crystal, space group, method, static permittivity
BaIn2Se2S2, Cccm, r²SCAN and r²SCAN+rVV10, 9.2